{"formula": "PdPt2Bi2", "sg": "R-3m", "case": "-2% biaxial strain in the (0001) plane", "xc": "DFT (r2SCAN)", "mean atomic volume [A^3/atom]": 21.0}